Task: estimate the r2SCAN+U result for monoclinic Na₃FeSiO₄(CO₃) in P2₁/m.
Answer: electrons per atom (filled shells, Fe 3d) 5.6, band centre from the valence band top (filled shells, Fe 3d) -5.49 eV, electrons per atom (filled shells, Si 3p) 0.9, band centre from the valence band top (filled shells, Si 3p) -3.79 eV, electrons per atom (filled shells, C 2p) 1.4 and band centre from the valence band top (filled shells, C 2p) -6.12 eV

Q: What does r2SCAN+rVV10 give for orthorhombic Sr₂InGeSe₅ in Cmc2₁?
A: The elastic constant (C44) is 20.3 GPa, the elastic constant (C55) is 31.8 GPa and the elastic constant (C66) is 29.1 GPa.

Task: estimate the DFT-r2SCAN result for orthorhombic CaMg₁₄Al in Amm2.
Answer: mean Bader basin volume (Ca) 15.5 Å³, mean Bader basin volume (Mg) 21.5 Å³ and mean Bader basin volume (Al) 49.3 Å³

Task: estimate the DFT-r2SCAN result for orthorhombic CaLaCu₄ in Immm.
Answer: energy of formation -0.14 eV/atom